Simulation summary

Au3RbSi (space group No. 146), neutral Au-on-Si antisite defect (Au_Si), relative to the pure elements, supercell of 35 atoms / mBEEF (remark: doubtful: it includes the strain energy of another functional's geometry) / E_form: 1.04 eV
VTi6Sb2 (space group No. 189), neutral Sb vacancy (Vac_Sb), relative to the pure elements, supercell of 27 atoms / mBEEF (remark: doubtful: it includes the strain energy of another functional's geometry) / E_form: 3.66 eV
PdZrAs (space group No. 194), neutral Zr vacancy (V_Zr) (site 2 of 2), relative to the pure elements, supercell of 36 atoms / r²SCAN+D3(BJ)-ATM (remark: doubtful) / E_form: 2.79 eV
LaTa4O12 (space group Im-3m), neutral O vacancy, 34-atom cell, from the pure elements / r²SCAN+D3(BJ)-ATM / E_form: 0.35 eV
SnCd3Pb4Se8 (space group No. 6), neutral Sn-on-Pb antisite defect (Sn_Pb) (site 1 of 4), relative to the pure elements, supercell of 32 atoms / DFT-r2SCAN / E_form: 0.56 eV
MnFe2Co3Ni6 (space group P2/m), neutral Fe vacancy, 24-atom cell, from the pure elements / SevenNet-0 (machine-learned potential) / E_form: 1.22 eV
RuV7 (space group No. 229), neutral Ru vacancy (Vac_Ru), supercell of 32 atoms, under ruthenium-rich conditions / r²SCAN-L (remark: doubtful: it includes the strain energy of another functional's geometry) / E_form: 4.21 eV
BiNa2SbTe4 (space group No. 10), neutral Te vacancy (V_Te) (next to 2 Bi, 3 Na and 1 Sb), relative to the pure elements, supercell of 32 atoms / PET-OMat-S (machine-learned potential) / E_form: 1.72 eV
IrTiSc (space group No. 157), neutral Sc vacancy (V_Sc), relative to the pure elements, supercell of 27 atoms / DFT-PBEsol / E_form: 3.51 eV
Pd5Nb4 (space group No. 139), neutral Nb vacancy (V_Nb), supercell of 27 atoms, under niobium-rich conditions / DFT-HSE06 (remark: doubtful: it includes the strain energy of another functional's geometry) / E_form: 2.30 eV
GaIn2Sc5N8 (space group No. 8), neutral N vacancy (V_N) (site 6 of 8), relative to the pure elements, supercell of 32 atoms / r²SCAN+D3(BJ) (remark: doubtful: it includes the strain energy of another functional's geometry) / E_form: 3.14 eV
MoNbO4 (space group No. 119), neutral O vacancy (V_O) (next to 1 Mo and 2 Nb), relative to the pure elements, supercell of 30 atoms / DFT-PBEsol / E_form: 5.01 eV